Simulation summary

amorphous Al2O3 with 7.2×10¹⁴ OH/cm², reaction [C4H10O3P]* + Mo(cht)(CO)3 → [C4H10O3P]Mo(cht)(CO)2* + CO (Mo(cht)(CO)3 = tricarbonyl(cycloheptatriene)molybdenum) at a full inhibitor layer of butylphosphonic acid (bound by BuPO3H2 + OH* → PC4H10O3* + H2O; 5.4 per nm²), 1.11 nm² cell; rev-vdW-DF2//r2SCAN+rVV10 (remark: not checked against measurements; a higher saddle may lie on the way; from a constrained structure, not a true saddle; one patch of a glass that a learned potential made; the reference layer relaxed to a lower form; the slab has a lower form); transition-state energy relative to the separated reactants 2.31 eV; activation energy from the adsorbed state 2.97 eV
amorphous SiO2 with 4.1×10¹⁴ OH/cm², reaction [C2F3O2]* + MoCl5 → Cl* + [C2F3O2]MoCl4 at a full inhibitor layer of CF3COOH (bound by CF3COOH + OH* → C2O2F3* + H2O; 3.4 per nm²), 1.45 nm² cell; HSE06-D3(BJ)//r2SCAN+rVV10 (remark: not checked against measurements; one patch of a glass that a learned potential made; the slab has a lower form); transition-state energy relative to the separated reactants 1.35 eV; activation energy from the adsorbed state 1.91 eV; energy of the adsorbed products relative to the separated reactants 0.04 eV; reaction energy between isolated reactants and isolated products 0.27 eV
amorphous Si3N4 film surface with NH2 and NH site densities of 4.3 and 4.3 nm⁻², respectively, reaction N-H* + Ru(tmm)(CO)3 → N-Ru(CO)3(tmm·H)* (Ru(tmm)(CO)3 = tricarbonyl(trimethylenemethane)ruthenium) at a full inhibitor layer of benzoic acid (bound by PhCOOH + NH2* → C7H5O2* + NH3; 4.3 per nm²), 1.16 nm² cell; HSE06-D3(BJ)//r2SCAN+rVV10 (remark: not checked against measurements; from a constrained structure, not a true saddle; its edge-sharing tetrahedra may be unusually reactive; one patch of a glass that a learned potential made; the slab has a lower form); transition-state energy relative to the separated reactants 4.79 eV; activation energy from the adsorbed state 5.33 eV; transition-state energy difference between the inhibited and uninhibited surfaces (inhibited − uninhibited, each at its best site) 4.44 eV
clean Cu(111), reaction MoCl5 → MoCl4* + Cl* at a full inhibitor layer of butylphosphonic acid (bound by BuPO3H2 → PC4H10O3* + ½ H2; 5.4 per nm²), less one molecule per cell,, 1.48 nm² cell; rev-vdW-DF2//r2SCAN+rVV10 (remark: not checked against measurements; from a constrained structure, not a true saddle; the inhibitors move aside, over an unknown barrier; the reference layer relaxed to a lower form; the top may be a constrained point on the way into the layer); transition-state energy relative to the separated reactants 0.48 eV; transition-state energy difference between the inhibited and uninhibited surfaces (inhibited − uninhibited, each at its best site) 2.87 eV
amorphous HfO2 with 6.7×10¹⁴ OH/cm², reaction O-H* + HfCp(NMe2)3 → O-Hf(C5H5)(NMe2)2* + HNMe2 (HfCp(NMe2)3 = (cyclopentadienyl)tris(dimethylamido)hafnium) at a full inhibitor layer of ethanethiol (bound by EtSH + OH* → C2H5S* + H2O; 3.3 per nm²), 1.19 nm² cell; optB88-vdW//r2SCAN+rVV10 (remark: not checked against measurements; a surface atom is drawn up, over an unknown barrier; an unconfirmed saddle; one patch of a glass that a learned potential made); transition-state energy relative to the separated reactants -0.23 eV; activation energy from the adsorbed state 0.91 eV; transition-state energy difference between the inhibited and uninhibited surfaces (inhibited − uninhibited, each at its best site) 1.51 eV
clean Ru(0001), reaction RuO4 → RuO3* + O* at a full inhibitor layer of CF3COOH (bound by CF3COOH → C2O2F3* + ½ H2; 6.3 per nm²), 1.57 nm² cell; r2SCAN+rVV10 (remark: not checked against measurements; the inhibitors move aside, over an unknown barrier; the top may be a constrained point on the way into the layer); transition-state energy relative to the separated reactants 2.27 eV; transition-state energy difference between the inhibited and uninhibited surfaces (inhibited − uninhibited, each at its best site) 7.53 eV
clean Mo(110), reaction Mo(CO)6 → Mo(CO)5* + CO*, 1.12 nm² cell; optB88-vdW//r2SCAN+rVV10 (remark: r2SCAN+rVV10 missed its lab check on barriers; a higher saddle may lie on the way); transition-state energy relative to the separated reactants -4.32 eV
bare W(110), reaction Hf(OtBu)4 → Hf(OtBu)3* + OtBu* (Hf(OtBu)4 = tetrakis(tert-butoxo)hafnium) at a full inhibitor layer of ethanol (bound by EtOH → C2H5O* + ½ H2; 6.7 per nm²), less one molecule per cell,, 1.48 nm² cell; r2SCAN+rVV10 (remark: not checked against measurements; a higher saddle may lie on the way; an inhibitor lifts off the surface, over an unknown barrier; from a constrained structure, not a true saddle; includes a rearrangement of the surface; the inhibitors move aside, over an unknown barrier; the reference layer relaxed to a lower form); transition-state energy relative to the separated reactants 1.18 eV; activation energy from the adsorbed state 2.11 eV; transition-state energy difference between the inhibited and uninhibited surfaces (inhibited − uninhibited, each at its best site) 4.08 eV